Crystal  Space group  Case  Method  Remark  Result
SiO2  P41212  low-cristobalite structure, sheared along [010] on the (001) plane, other five stress components relaxed  r²SCAN  past the peak, where the crystal may have given way  shear-induced dilatation at 7% shear strain 3.9 %
reaction Al(CH3)* + H* → Al* + CH4* on Al/Cu-terminated θ-CuAl2(101)  -  -  harmonic transition-state theory on rev-vdW-DF2  this method missed its lab check on barriers  lg(kf/s⁻¹) at 200 °C, site-normalised, unit coverages -4.3; lg(kf/s⁻¹) at 300 °C, site-normalised, unit coverages -1.4; lg(kf/s⁻¹) at 400 °C, site-normalised, unit coverages 0.8; log₁₀(k_−1/s⁻¹), reverse step, per site with θ = 1 for each reacting adsorbate, T = 300 °C -2.9